PBE+D3(BJ) run on YVN₂Br₂ (space group R3m, No. 160), under an applied pressure of 1.5 GPa finished: unit-cell parameter a = 3.599 Å, lattice constant c = 27.87 Å, density = 5.221 g/cc, mean nearest-neighbour (NN) spacing = 2.242 Å, shortest Y–neighbor distance in the first coordination shell = 2.204 Å, longest Y–X distance (X = first-shell neighbor) = 2.338 Å
GGA-PBEsol run on PtPdZn₂ (space group Pmmm, No. 47), ε_biax = -2% in the (001) plane finished: unit-cell parameter a = 2.788 Å, b lattice parameter = 3.352 Å, lattice constant c = 5.810 Å, density = 13.22 g/cc, mean nearest-neighbour (NN) spacing = 2.618 Å, shortest Pt–neighbor distance in the first coordination shell = 2.622 Å